Q: What does r2SCAN meta-GGA give for WMo₂Ge₆ (No. 71)?
A: The electronic density of states near the Fermi level (within about 0.2 eV) is 0.174 states/eV per atom.

Task: estimate the HSE06 hybrid DFT result for a neutral Sr-site vacancy in SrIrGe₃ (No. 107) (supercell size: 25 atoms).
Answer: electronic density of states near the Fermi level (within about 0.4 eV) 0.376 states/eV per atom

Q: What does PBEsol+DMFT give for a Si substitutional on Al in B2 cobalt monoaluminide (substituted fraction x = 1/16)?
A: The long-time d-shell moment in the paramagnet (maximum over sites) is 0.181 μB and the maximum instantaneous local moment of a d shell is 1.317 μB.

Task: estimate the HSE06 hybrid DFT result for a Ti substitutional on Sc in ScNi₂AsO₆ (No. 146) (substituted fraction x = 1/4).
Answer: calculated largest energy gap near the Fermi level 2.169 eV, calculated HOMO-LUMO gap 2.083 eV, net μ_spin per cell 1 μB and largest local magnetic moment (spin contribution) 1.691 μB

Q: What does PET-MAD-S 1.6 (machine-learned potential) give for a neutral Si-site vacancy (site 2 of 5) in Sn₃Si₅C₃Ge₅ (No. 6) (32-site supercell, all Δμ = 0 relative to the elemental phases)?
A: The defect formation energy is 2.7 eV.

Q: What does HSE06 hybrid DFT give for an Ag substitutional on W in strontium tungsten oxide (No. 15) (substituted fraction x = 1/4) (remark: doubtful: two programs disagree under PBEsol)?
A: The substitutional energy is 14.9 eV.

Task: estimate the r2SCAN meta-GGA result for YSc₂InN₄(110) (No. 74) (thickness t = 9.2 Å).
Answer: VBM depth below vacuum 3.9 eV

Q: What does r2SCAN+SOC give for a neutral Pt-on-Ag antisite defect in Pt₂AgGa₂ (No. 127) (supercell size: 30 atoms)?
A: The electronic density of states near the Fermi level (within about 0.4 eV) is 0.221 states/eV per atom.

Task: estimate the r2SCAN meta-GGA result for Ta5Nb4Pd (P4/mmm).
Answer: a 3.298 Å and c-axis length 16.26 Å

Task: estimate the DFT (PBEsol) result for Ti₅Zn₂Al (No. 139).
Answer: compression modulus 120 GPa

Task: estimate the r2SCAN+rVV10 result for Cu substituting for Pd (site 1 of 7) in Mo3Pd13 (Amm2) (1 in 26).
Answer: substitutional energy 0.3 eV

Task: estimate the PET-OMAD-S+D3(BJ) (machine-learned potential) result for InAlGaSe₃ (No. 8).
Answer: Voigt–Reuss–Hill shear modulus 18.11 GPa, Hill-averaged Young's modulus 45.83 GPa, largest normal-mode wavenumber at the simulation cell's Brillouin-zone center 387.8 cm^-1, enthalpy of mixing ΔH_mix from the C2/m end members InGa₂Se₃ and InAl₂Se₃ -3.881 meV/atom and Voigt-Reuss-Hill Poisson ratio ν_VRH 0.265

Q: What does DFT (PBEsol) give for Co₂PtNi (No. 123)?
A: The electronic density of states near the Fermi level (within about 0.4 eV) is 1.160 states/eV per atom, the degree of spin polarisation around EF is -58.69 % and the largest local magnetic moment (spin contribution) is 1.776 μB.

Task: estimate the HSE06 hybrid DFT result for neutral interstitial Al in CaAl₂S₂Se₂ (No. 66) (supercell size: 56 atoms).
Answer: calculated largest energy gap near the Fermi level 1.980 eV, calculated HOMO-LUMO gap 1.415 eV, net μ_spin per cell 1 μB and largest local magnetic moment (spin contribution) 0.352 μB

Task: estimate the r2SCAN meta-GGA result for ScAu₂Zn₂Ga(112̄0) (No. 164) (thickness t = 8.9 Å).
Answer: calculated electronic band gap 0.0 eV

Q: What does HSE06 hybrid DFT give for ScNi₂Ag (No. 123)?
A: The E_f is -0.3 eV atom⁻¹.

Q: What does r2SCAN meta-GGA give for Ga₃N₂P(101̄0) (No. 157) (thickness t = 5.1 Å)?
A: The average nearest-neighbor distance is 1.979 Å, the distance between the top and bottom atomic planes of the slab is 4.226 Å and the separation of the closest pair of atoms is 1.862 Å.

Q: What does r2SCAN meta-GGA give for PdAl₃(100) (No. 62) (thickness t = 16.8 Å)?
A: The electron work function is 4.1 eV.

Q: What does r2SCAN meta-GGA give for a Si substitutional on Pt in fluorite-type platinum dialuminide (substituted fraction x = 1/8)?
A: The substitutional energy is 2.0 eV.

Task: estimate the HSE12s result for Ba₅Zn₄Ga(110) (No. 123) (thickness t = 11.3 Å).
Answer: electron work function 2.5 eV

Task: estimate the r2SCAN+SOC result for V₃WAl₂C₂(112̄0) (No. 156) (thickness t = 5.8 Å).
Answer: electronic density of states near the Fermi level (within about 0.2 eV) 0.661 states/eV per atom

Task: estimate the vdW-DF2 result for a sheet of LiSnBr3 (Cmc21) (1 layer).
Answer: mh* (harmonic average over directions) 1.233 m0

Q: What does HSE06 hybrid DFT give for In substituting for Zn in ilmenite-type ZnTiO3 (R-3) (1 in 8)?
A: The calculated largest energy gap near the Fermi level is 3.795 eV, the calculated HOMO-LUMO gap is 0.860 eV, the net μ_spin per cell is 1 μB and the largest local magnetic moment (spin contribution) is 0.554 μB.
As measured, undoped ZnTiO3 (R-3) has a band gap of 3.1 eV.

Q: What does SevenNet-0 (machine-learned potential) give for neutral interstitial Sb in Ga₆PSb₅ (No. 156) (36-site supercell, all Δμ = 0 relative to the elemental phases)?
A: The defect formation energy is 1.3 eV.